First-principles data

crystal; case; theory; closest approach of the molecule's O to any surface Co atom [Å]; sum of the Bader net atomic charges over the adsorbed molecule [e]
Co(0001), with a full layer of H in fcc hollows; Mo(CO)6 adsorbed, 0.84 nm² cell; r²SCAN+rVV10; 3.47; -0.04